CaAuIn2 (Cmcm), Sr substituting for Ca, 1 in 8; HSE; density of states within about 0.4 eV of the Fermi level: 0.270 states/eV per atom
Cr8 Ta1 Zr3 (Cm), Y dopant on a Zr site (Y_{Zr}) (next to 12 Cr, 3 Ta and 1 Zr), 1 in every 9 substituted; GGA-PBEsol; density of states within about 0.4 eV of the Fermi level: 0.771 states/eV per atom
In2 Rh1 S4 (Imma), neutral native In interstitial (In_{i}), simulation box of 28 atoms; HSE; density of states within about 0.4 eV of the Fermi level: 0.131 states/eV per atom
Al6 Ta5 (Cmmm); vdW-DF-cx; density of states within about 0.4 eV of the Fermi level: 0.510 states/eV per atom
In1 Nb1 V4 (F-43m), neutral Nb-on-In antisite defect (Nb_{In}), simulation box of 24 atoms; rSCAN; density of states within about 0.4 eV of the Fermi level: 1.119 states/eV per atom
C4 Mo1 Si3 (P1), neutral C vacancy (V_{C}) (site 2 of 4), simulation box of 32 atoms; r2SCAN+SOC (remark: doubtful: the cells may differ in a second way, such as a distortion that only some of them made, so their differences needn't come from the stated change); density of states within about 0.4 eV of the Fermi level: 0.253 states/eV per atom
vanadium aluminium carbide MAX phase (P63/mmc), Br dopant on a C site (Br_{C}), 1 in every 8 substituted; LDA; density of states within about 0.4 eV of the Fermi level: 0.647 states/eV per atom
Al4 Mo2 Nb1 Pt4 (Cm), neutral Mo vacancy (V_{Mo}) (next to 6 Al and 6 Pt), simulation box of 33 atoms; LDA (remark: doubtful: the average over energy may be far from the value at the Fermi level itself, and can even change the other way); density of states within about 0.4 eV of the Fermi level: 0.573 states/eV per atom
Ga1 Mg6 Sn1 (P4/mmm), neutral Ga-on-Mg antisite defect (Ga_{Mg}) (next to 8 Mg and 4 Sn), simulation box of 32 atoms; vdW-DF3-opt1; density of states within about 0.4 eV of the Fermi level: 0.381 states/eV per atom
Cr1 Ga4 (Im-3m), neutral Cr vacancy (V_{Cr}), simulation box of 25 atoms; r²SCAN; density of states within about 0.4 eV of the Fermi level: 0.364 states/eV per atom
N1 Ti6 (P-31m), O dopant on a N site (O_{N}), 1 in every 4 substituted; LDA; density of states within about 0.4 eV of the Fermi level: 0.988 states/eV per atom
Au3 Sb2 (Ibam), P dopant on a Sb site (P_{Sb}), x_P = 12.5%; GGA-PBEsol; density of states within about 0.4 eV of the Fermi level: 0.410 states/eV per atom